Computed values

| Compound | Symmetry | Case | Method | Remark | Result |
|---|---|---|---|---|---|
| Hg₂Zn₃SeS₃Te | Pm, no. 6 | - | DFT (PBEsol) | - | average volume per atom 24.0 Å³ per atom |
| Ti₂Ta | P6/mmm, no. 191 | (101̄1) face, d_slab = 11.3 Å | DFT (PBEsol) | doubtful: the cells may differ in a second way, such as a distortion that only some of them made, so their differences needn't come from the stated change | surface energy σ 2.20 J m-2 |
| Pb7S4Se3 | C2/m | Cl substituting for Se (site 2 of 2), 1 in 9 | HSE06 hybrid DFT | doubtful: the k-mesh, or the interpolation on it, may be too coarse | theoretical largest gap near EF 0.731 eV |
| PtNi3Si4 | P21/m | Sb substituting for Si (next to 6 Ni and 2 Si), 1 in 16 | SevenNet-l3i5 (machine-learned potential) | - | substitution energy E_sub 1.00 eV |
| YPd7Si2 | I4/mmm | (100) surface, 6.0 Å film | DFT (PBEsol) | - | workfunction 4.50 eV |
| Pt₂Ni₃CuAl₆ | Amm2, no. 38 | substitutional iron impurity at the platinum site (Fe_Pt) (next to 8 Al, 1 Cu, 1 Ni and 4 Pt), 1 of 4 replaced | r2SCAN meta-GGA | - | density of states within about 0.4 eV of the Fermi energy 0.329 states/eV per atom; electron spin polarization in an energy window around EF 0.32 %; total magnetic moment per cell 1.25 μ_B; largest atomic spin magnetic moment 1.593 μ_B |
| KMnSbI₆ | P312, no. 149 | (112̄0) face, d_slab = 3.8 Å | HSE06 hybrid DFT | - | total magnetic moment per atom 0.56 μB per atom |
| MgIr₂Zn₆ | - | (11-20) film, ~7 Å thick ({10-10} of the parent hexagonal lattice), outermost Zn replaced by In | DFT (PBEsol) | - | density of states within about 0.2 eV of the Fermi energy 0.413 states/eV per atom |
| TaNb3O8 | Immm | (001) surface, 10.5 Å film | HSE06 hybrid DFT | doubtful: it includes the strain energy of another functional's geometry | surface energy σ 1.13 J m-2 |
| Ni6AuAg3In2 | P3m1 | - | PET-OMat-S (machine-learned potential) | - | B0 109 GPa |
| Ca2Mg5As3N2 | I4/mmm | - | r2SCAN+rVV10 | - | density of states within about 0.4 eV of the Fermi energy 0.474 states/eV per atom |
| ScCoPtGa | F4̄3m, no. 216 | (110) face, d_slab = 6.5 Å | r2SCAN meta-GGA | - | density of states within about 0.2 eV of the Fermi energy 0.504 states/eV per atom; electron spin polarization in an energy window around EF -6.36 %; largest atomic spin magnetic moment 1.535 μ_B |